Crystal	Symmetry	Case	Method	Vacuum work function [eV]
tetragonal W3B2(100) slab	P4/mbm	outermost layer W, subsurface B	DFT (r2SCAN)	4.71
tetragonal BaRh2GaGe(101) slab	I4mm	outermost layer half a plane of Ba, subsurface Rh and Ga	DFT (r2SCAN)	2.49